3C-SiC, Zn_{i} migration, charge state +2; HSE06 (remark: this method missed its lab check); energy barrier for migration in three dimensions 1.91 eV